Calculations on otavite (cadmium carbonate) with PET-OMAD-S (machine-learned potential) yield an elastic constant C44 of 35.93 GPa, a Poisson's ratio (Hill average) of 0.340, a longitudinal speed of sound in a polycrystal of 5.440 km/s, a transverse speed of sound in a polycrystal of 2.676 km/s and an elastic Debye temperature of 397.1 K.

Calculations on ordered Sn₀.₁Ge₀.₃Si₀.₆ [R3m, #160] with PBEsol yield an elastic constant C44 of 44.52 GPa, a Poisson's ratio (Hill average) of 0.246, a Vickers hardness (empirical estimate) of 7.086 GPa, a longitudinal speed of sound in a polycrystal of 6.060 km/s, a transverse speed of sound in a polycrystal of 3.517 km/s and an elastic Debye temperature of 414.0 K.